With r²SCAN, we obtain for Zr5Ge3 (P63/mcm) a mean linear thermal expansion (1000 K) of 8.4 ppm/K and a mean linear thermal expansion (1300 K) of 8.5 ppm/K. With r²SCAN, we obtain for SrPdIn2 (Cmcm) a mean linear thermal expansion (100 K) of 15.2 ppm/K, a mean linear thermal expansion (200 K) of 17.5 ppm/K, a mean linear thermal expansion (300 K) of 18.0 ppm/K, a mean linear thermal expansion (400 K) of 18.2 ppm/K, a mean linear thermal expansion (500 K) of 18.3 ppm/K and a mean linear thermal expansion (700 K) of 18.4 ppm/K.